Simulation summary

Task: estimate the r2SCAN+U+rVV10 result for Tl2HgMnCl6 [C2/m].
Answer: b-axis electron effective mass 0.56 m₀, electron effective mass at 6° from the normal to the bc plane 0.58 m₀ and electron effective mass m_e* at 6° from c 0.74 m₀

Q: What does r2SCAN+rVV10 give for K2PbCdCl6 [P4mm]?
A: The conduction-band effective mass parallel to the ab plane is 0.32 m₀ and the m_e*[001] is 1.6 m₀.

Task: estimate the r2SCAN+rVV10 result for Cu₂CsBr₃ [Cmcm].
Answer: b-axis electron effective mass 0.34 m₀, electron effective mass m_e* along the a direction 0.34 m₀ and m_e*[001] 0.39 m₀

Task: estimate the r2SCAN+U+rVV10 result for Ta₂CrF₁₂ [P-1].
Answer: conduction-band effective mass at 10° from [01−1] 9.6 m₀ and conduction-band effective mass at 21° from [011] 20 m₀

Q: What does r2SCAN meta-GGA give for SnGeO4 [Cmmm]?
A: The m_e*[001] is 0.20 m₀, the electron effective mass m_e* along the a direction is 0.24 m₀ and the b-axis electron effective mass is 0.26 m₀.

Task: estimate the r2SCAN+rVV10 result for AgCsI₂ [I4/mcm].
Answer: conduction-band effective mass parallel to the ab plane 0.42 m₀ and m_e*[001] 0.25 m₀

Q: What does r2SCAN+rVV10 give for BiTl₂SbTe₄ [P2/m]?
A: The b-axis electron effective mass is 0.12 m₀, the electron m* at 8° relative to the a axis is 0.14 m₀ and the m_e* at 8° from the ab-plane normal is 0.19 m₀.

Q: What does r2SCAN+rVV10 give for AlCs₂BSe₄ [C2]?
A: The m_e* at 6° from the ab-plane normal is 0.49 m₀, the electron m* at 6° relative to the a axis is 0.91 m₀ and the b-axis electron effective mass is 3.2 m₀.